Computed values

When the ligand transfer F* + SiCl3(CH3) → Cl* + SiFCl2(CH3), which hands Cl to a top Mg atom (originally bonded to 5 F) on (110) MgF2 (1.58 nm² cell) is calculated with r²SCAN+rVV10 (remark: the ligand ends on another atom), the Cl-Mg distance in the product between the atoms that were meant to bond is 3.80 Å.